* PtAu4 in I4/m, +0.75% biaxial strain in the (100) plane: PBEsol near-Fermi-level density of states (DOS, window half-width ≈ 0.2 eV) 0.328 states/eV per atom, ΔE vs. the undeformed cell 0.689 meV atom⁻¹, average in-plane normal stress (+ tensile, − compressive) 0.829 GPa
* VAu3 in Pm-3m: r2SCAN (remark: doubtful) near-Fermi-level density of states (DOS, window half-width ≈ 0.2 eV) 0.755 states/eV per atom, spin polarization around the Fermi energy 44.09 %, maximum site-projected spin moment 2.863 μ_B
* rock-salt zirconium nitride, biaxially strained by -0.8% in the (110) plane: HSE06 near-Fermi-level density of states (DOS, window half-width ≈ 0.2 eV) 0.283 states/eV per atom, mean magnitude of the group velocity on the Fermi surface 11.72 10⁵ m/s
* full-Heusler NbRu2Ga: r2SCAN near-Fermi-level density of states (DOS, window half-width ≈ 0.2 eV) 0.045 states/eV per atom
* AgCu2AlO4 in I-42m: PBEsol near-Fermi-level density of states (DOS, window half-width ≈ 0.2 eV) 0.320 states/eV per atom, spin polarization around the Fermi energy -30.79 %, Voigt–Reuss–Hill shear modulus 27.08 GPa, modulus of elasticity (Hill average) 75.87 GPa, C11 228.2 GPa, C12 169.7 GPa
* Sn2GeSi in Fmm2, -1.5% biaxial strain in the (100) plane, other dimensions held: LDA near-Fermi-level density of states (DOS, window half-width ≈ 0.2 eV) 0.117 states/eV per atom
* Au2Ni3AgIn2 in C222: HSE06 near-Fermi-level density of states (DOS, window half-width ≈ 0.2 eV) 0.352 states/eV per atom
* MnCo2Zn4 in R-3m: r2SCAN near-Fermi-level density of states (DOS, window half-width ≈ 0.2 eV) 0.409 states/eV per atom, spin polarization around the Fermi energy -17.44 %, maximum site-projected spin moment 3.583 μ_B